Computed values

Task: estimate the HSE06 result for Ba2LaRuO6 (space group P-1) (at 8 GPa) (remark: not the ground state).
Answer: theoretical bandgap energy 2.15 eV

Q: What does WC give for Fe2Co3Ge (space group P-3m1) (-1% uniaxial strain along [0001])?
A: The theoretical bandgap energy is 0.00 eV.

Q: What does HSE06 give for CsNaPo (space group P4/nmm)?
A: The theoretical bandgap energy is 2.05 eV.

Task: estimate the HSE06 result for Al5P4Sb (space group R3m) (+0.5% biaxial strain in the (0001) plane).
Answer: theoretical bandgap energy 0.62 eV

Task: estimate the DD-r2SCANH result for ZnMgS2 (space group I-42d).
Answer: theoretical bandgap energy 4.79 eV

Q: What does PBEsol give for MnCs2F5 (space group P4/mmm)?
A: The theoretical bandgap energy is 1.12 eV.

Task: estimate the LAK result for BeMgSe2 (space group Cm).
Answer: theoretical bandgap energy 3.68 eV

Task: estimate the PBEsol result for SnInPd2 (space group P4/mmm).
Answer: theoretical bandgap energy 0.00 eV

Q: What does MGGAC give for Al3InSb4 (space group P3m1) ((11-20) in-plane biaxial strain of +1%)?
A: The theoretical bandgap energy is 1.43 eV.

Task: estimate the DD-RSH-CAM result for ZnBe3O4 (space group I-42m).
Answer: theoretical bandgap energy 8.23 eV

Q: What does evGW0@PBEsol give for SnTiO4 (space group I-4m2)?
A: The theoretical bandgap energy is 4.77 eV.

Task: estimate the AM05 result for Al2Ga2N3Sb (space group Cmm2).
Answer: theoretical bandgap energy 0.00 eV

Q: What does HSE06 give for LiCsS (space group P-6m2)?
A: The theoretical bandgap energy is 3.47 eV.

In experiments on unstrained Cu3SbS4 (famatinite, I-42m), the band gap is 0.74 eV (298 K).
Q: What does PBEsol give for Cu3SbS4 (space group I-42m) (keeping the Cu3SbSe4 lattice)?
A: The theoretical bandgap energy is 0.00 eV.

Q: What does HSE06 give for V2CSn MAX phase?
A: The theoretical bandgap energy is 0.00 eV.

Q: What does HSE06 give for Y2Ba2O5 (space group Ima2)?
A: The theoretical bandgap energy is 4.16 eV.